Calculations on α-nickel(II) orthosilicate(100) with r2SCAN+U yield an ionization potential of 5.6 eV.
With r2SCAN+rVV10, we obtain for In2SnTe(102) in I-42d, no. 122 a surface energy of 0.5 J/m².
Calculations on Y3Ge5 in Fdd2 with r²SCAN yield a mean energy of a set of vacancies of 0.89 eV.
Calculations on the point defect V_Te× in CsNd2Ag3Te5 in Cmcm, no. 63 (tellurium-rich environment) with r2SCAN+rVV10 yield a formation energy of 2.5 eV.
Calculations on V6CoPd(112) in P4/mmm, no. 123 (slab: large) with RPBE yield an adsorption energy of CO by RPBE of -1.989 eV.
Calculations on yttrium sesquitelluride(010) in Fddd, no. 70 with r²SCAN yield an ionization potential of 5.2 eV.
Calculations on delafossite copper(I) aluminate(01-12) in R-3m, no. 166 with r²SCAN yield a surface energy of 1.1 J/m².
With RPBE, we obtain for dinickel boride(332) in I4/mcm, no. 140 (nonmagnetic calculation) a work function of 4.9 eV.
With r2SCAN+rVV10, we obtain for NdZnSbO in P4/nmm (remark: 4f moments left out) a net magnetic moment of 0.0 μB per atom.
Calculations on LaY11In12S36 in Pm, no. 6 with HSE06+D3 yield a computed band gap with spin-orbit coupling of 3.04 eV, a density of 3.82 g/cm³ and an energy above competing phases of 128 meV/atom.
With the study of a defect (r2SCAN, against HSE06's band edges), we obtain for Cr on Sn's site in Sn7GeO16 in Immm a defect's formation energy in mid-gap, under the growth that favours it of 0.50 eV.
With HSE, we obtain for LiBeP in F-43m a computed band gap of 1.8 eV.
Calculations on BiInTeO6 in P321 with r²SCAN yield a shear modulus of 50 GPa and a Young's modulus of 133 GPa.
With r2SCAN0, we obtain for Sr23PbHf4O32 in Cmmm, no. 65 a density of 5.56 g/cm³ and an energy above competing phases of 33 meV/atom.
With r²SCAN, we obtain for zinc thioaluminate in Fd-3m, no. 227 a net magnetic moment of 0.0 μB per atom.
With r²SCAN, we obtain for Ca11Mg(O2)6F12 in P1, no. 1 a bulk modulus of 93 GPa.
Calculations on Y3SiS2 in Immm with r2SCAN+rVV10 yield a formation energy of -1.9 eV per atom.
With r2SCAN+rVV10, we obtain for Ba2Mg15Al2 in R-3m a volume of 25 Å³ per atom.
With r2SCAN+rVV10, we obtain for Cu2HgSnTe2Se2 in Fmm2, no. 42 a net magnetic moment of 0.0 μB per atom.
Calculations on the (10-11) surface of LaCo2 in P6/mmm with r²SCAN (remark: on (10−11), next to Co and La) yield an energy of H2's fragments side by side in r2SCAN of -1.35 eV.
Calculations on Sr3Lu4O9 in R3 with HSE yield a computed band gap of 4.7 eV.
Calculations on Ba12TiRu3O28 in P1, no. 1 with r²SCAN yield a volume of 16 Å³ per atom.
With HSE06, as a correction to r2SCAN+rVV10, we obtain for the (010) surface of LaGaOSe2 in Pca21 an ionisation energy by HSE06 of 7.22 eV and an electron affinity by HSE06 of 4.72 eV.
Calculations on the (10-11) surface of Ti3C2As in P63/mmc with r²SCAN yield a surface energy of 1.9 J/m².